First-principles data

HISS gives an interstitial O2 molecule in amorphous InGaZnO4 of low density (5.24 g/cm³) (at a site beside a void where it rests at charge 0 as a triplet O2 molecule, with O bonded to no metal, and O bonded to no metal, Fermi level at the conduction band minimum, against O2 gas) (remark: a learned potential made the glass; not checked against measurements, and a related check on crystals missed; without dispersion; one site in one model) a ΔEf (charge 0) of 0.03 eV.